Calculated properties

Li2Zn2AsP [P-4m2] by DFT (LDA) (remark: doubtful) → mean electronic dielectric constant ε∞ 11.02, directionally averaged long-wavelength refractive index 3.319